- hydroxylated m-ZrO2(-111) at a bridging OH coverage of 4.5 nm⁻², surface Zr atom (bonded to 6 O, and to Cl of the adsorbate; 1.6 Å below the adsorbate-free surface's top heavy atom; one of 2 alike) beside reacted Si(nPr)Cl3 (split into C3H7Cl2Si (on O and Zr) and Cl (on Zr)), coverage 0.75 per nm²: HSE06 ΔSCF on r²SCAN+rVV10 geometries (remark: its lab check passed, but had no case like this; its calibration, in a metal, may not carry over; other products may be lower; less sure for a transition metal in a compound) zirconium 3d5/2 ionisation energy referred to the adsorbate-free surface's vacuum level after calibration against a single measured line 186.23 eV